LDA run on Si2CGe in I-42d, -1% equibiaxial strain in (001) finished: energy relative to the unstrained structure = 2.329 meV per atom, direction-averaged in-plane stress σip (positive for tension) = -2.623 GPa
GGA-PBE run on B2 cesium auride finished: average electron effective mass = 0.27 m_0
LDA run on Sr2CaZr3O9 in Cmmm finished: average electron effective mass = 0.49 m_0
LDA run on ordered Sn0.5Si0.5O2 in Pc, +1% equibiaxial strain in (001) finished: V/N = 15.5 Å^3/atom